compound & symmetry & functional & E$_{form}$ [eV atom⁻¹] \\
\hline
HfZr$_3$O$_8$ & I$\bar{4}$2m, tetragonal & SevenNet-0+D3(BJ) (machine-learned potential) & -3.5 \\
In$_3$AlPSb$_3$ & R3m, rhombohedral & PBE+D4 & 0.0 \\